First-principles data

MVS gives Ta$_{4}$VMn$_{5}$ in No. 123 a density of states within about 0.2 eV of the Fermi level of 0.320 states/eV per atom.
optPBE-vdW gives Ir in P63/mmc a density of states within about 0.2 eV of the Fermi level of 1.031 states/eV per atom and a mean Fermi velocity of 5.591 10⁵ m/s.
optB88-vdW predicts that the (100) surface of SrHfIr2Al in I-4m2 (12.7 Å film) has a density of states within about 0.2 eV of the Fermi level of 0.535 states/eV per atom.
DFT-PBEsol gives the (001) YRh$_{4}$Ge$_{2}$ surface in No. 136 (9.6 Å thick layer) a density of states within about 0.2 eV of the Fermi level of 0.947 states/eV per atom.
DFT-r2SCAN predicts that the (001) LaCoGe$_{2}$ surface in No. 63 (8.4 Å thick layer) has a density of states within about 0.2 eV of the Fermi level of 0.792 states/eV per atom.
optPBE-vdW gives Ag$_{8}$Sb in No. 139 a density of states within about 0.2 eV of the Fermi level of 0.272 states/eV per atom.
DFT-PBEsol gives the (100) TaNbSn surface in No. 107 (7.0 Å thick layer) a density of states within about 0.2 eV of the Fermi level of 0.996 states/eV per atom.
DFT-HSE06 predicts that the (001) SrMg$_{6}$La$_{5}$ surface in No. 71 (8.4 Å thick layer) (remark: doubtful) has a density of states within about 0.2 eV of the Fermi level of 1.175 states/eV per atom.
DFT-HSE06 gives a thin film exposing the (010) face of Sc$_{2}$Ni$_{2}$Zn (approximately 8 Å thick, indexed in the ordered unit cell, with Co on the outermost Ni sites) a density of states within about 0.2 eV of the Fermi level of 0.467 states/eV per atom.
r2SCAN+rVV10 gives the (10$\bar{1}$0) ScZr$_{2}$Zn$_{6}$ surface in No. 191 (19.2 Å thick layer) a density of states within about 0.2 eV of the Fermi level of 0.819 states/eV per atom.
DFT-r2SCAN predicts that the (110) surface of CaMg2Cu2 in Cmc21 (8.1 Å film) has a density of states within about 0.2 eV of the Fermi level of 0.526 states/eV per atom.
DFT-HSE06 gives CuPdSrGe₂(100) in I-4m2 (6.5 Å thick film) a density of states within about 0.2 eV of the Fermi level of 0.478 states/eV per atom.
r2SCAN+SOC gives IrPt$_{8}$ in No. 139 a density of states within about 0.2 eV of the Fermi level of 1.581 states/eV per atom.
DFT-r2SCAN gives the (101) Co$_{2}$Cu$_{5}$ surface in No. 139 (10.0 Å thick layer) a density of states within about 0.2 eV of the Fermi level of 0.457 states/eV per atom, a spin polarisation near the Fermi level of -33.65 % and a largest spin moment on one atom of 2.090 μB.
OFR2 predicts that Au2Pd3Sn2 in C2/m has a density of states within about 0.2 eV of the Fermi level of 0.324 states/eV per atom.
DFT-r2SCAN gives the (110) Zr$_{3}$Fe$_{2}$Rh surface in No. 123 (9.0 Å thick layer) a density of states within about 0.2 eV of the Fermi level of 0.820 states/eV per atom, a spin polarisation near the Fermi level of -39.33 % and a largest spin moment on one atom of 2.488 μB.
BLYP predicts that the (001) perovskite CaNbO$_{3}$ surface (8.2 Å thick layer) has a density of states within about 0.2 eV of the Fermi level of 0.357 states/eV per atom.
DFT-r2SCAN predicts that the (100) NbRu$_{5}$ surface in No. 65 (5.7 Å thick layer) has a density of states within about 0.2 eV of the Fermi level of 1.526 states/eV per atom.
DFT-HSE06 predicts that the (110) TiVMoCo surface in No. 99 (4.3 Å thick layer) has a density of states within about 0.2 eV of the Fermi level of 0.620 states/eV per atom.
DFT-PBEsol gives a (100) film of Au2InSn (about 8 Å thick ({11-20} on the underlying hexagonal axes)) (remark: doubtful) a density of states within about 0.2 eV of the Fermi level of 0.458 states/eV per atom.
optB88-vdW gives a thin film exposing the (10$\bar{1}$0) face of ZrNi$_{2}$Si (around 10 Å in thickness, indices relative to the ordered structure's axes) a density of states within about 0.2 eV of the Fermi level of 0.791 states/eV per atom.
DFT-PBEsol predicts that the (100) Ni$_{3}$Sn surface in No. 139 (7.5 Å thick layer) has a density of states within about 0.2 eV of the Fermi level of 1.194 states/eV per atom.
DFT-PBEsol gives Y$_{2}$IrSi in No. 38 a density of states within about 0.2 eV of the Fermi level of 0.682 states/eV per atom, a mean Fermi velocity of 3.116 10⁵ m/s, a shear modulus (Hill average) of 33.25 GPa, a Young's modulus (Hill average) of 89.95 GPa, a Poisson's ratio (Hill average) of 0.353 and a longitudinal speed of sound in a polycrystal of 4.339 km/s.
DFT-r2SCAN predicts that Fe$_{2}$PtAl$_{3}$ in No. 123 has a density of states within about 0.2 eV of the Fermi level of 0.672 states/eV per atom, a spin polarisation near the Fermi level of -42.43 % and a largest spin moment on one atom of 0.195 μB.
DFT-HSE06 gives the (001) SrCaInN surface in No. 63 (9.9 Å thick layer) a density of states within about 0.2 eV of the Fermi level of 0.357 states/eV per atom.
DFT-r2SCAN predicts that the (110) CuInSn$_{2}$ surface in No. 123 (11.3 Å thick layer) has a density of states within about 0.2 eV of the Fermi level of 0.453 states/eV per atom.
DFT-PBEsol gives a thin film exposing the (10$\bar{1}$0) face of Cu$_{2}$Al (~11 Å thick ({211} of the parent cubic lattice), outermost Al replaced by Ag) a density of states within about 0.2 eV of the Fermi level of 0.281 states/eV per atom.
DFT-HSE06 gives the (101) surface of Mg4Pd5Au in P4/mmm (12.6 Å film) a density of states within about 0.2 eV of the Fermi level of 0.252 states/eV per atom.
SCAN+rVV10 predicts that Mg$_{2}$Zr$_{2}$Ti in No. 139 has a density of states within about 0.2 eV of the Fermi level of 0.618 states/eV per atom.
DFT-r2SCAN predicts that the (110) Au$_{4}$Ag surface in No. 12 (6.9 Å thick layer) has a density of states within about 0.2 eV of the Fermi level of 0.255 states/eV per atom.
DFT-PBEsol gives the (001) surface of Mg2GaAl2 in P2/m (20.7 Å film) a density of states within about 0.2 eV of the Fermi level of 0.427 states/eV per atom.
DFT-PBEsol gives TaNiSi in R-3m a density of states within about 0.2 eV of the Fermi level of 0.548 states/eV per atom.